[HSE06] zinc-blende Si0.5Ge0.5, C(i) defect, an ordered alloy, charge -1, spin 1/2, about Cs symmetry, nucleus: Ge with 1 C at 1.88 Å and 2 Si at 2.32 Å, with the most spin (remark: the isotropic part lacks core polarization): isotropic ⁷³Ge hyperfine coupling a = -50.9 MHz, axial ⁷³Ge hyperfine coupling b (A∥ = a + 2b) = -21.7 MHz
[HSE06] germanium-I, V(Ge)–V(Ge), at the measured lattice, charge -2, spin 1, about C2h symmetry, nucleus: Ge with 4 Ge at 2.45 to 2.46 Å, 6.71 Å from the atom with the most spin, mean of 2 alike (remark: the ground state is unsure; probably depends on the cell's size; the isotropic part lacks core polarization): isotropic ⁷³Ge hyperfine coupling a = -5.80 MHz, axial ⁷³Ge hyperfine coupling b (A∥ = a + 2b) = -0.30 MHz